| formula | system | functional | max. bond angle F-W-N [degrees] |
|---|---|---|---|
| gaseous WF5(NHMe)⁻ | doublet, anion of: pentafluoro(methylamido)tungsten | ωB97X-D3(BJ) | 178 |
| gaseous WF5(NEt2)⁻ | doublet, anion of: (diethylamido)pentafluorotungsten | ωB97X-D3(BJ) | 180 |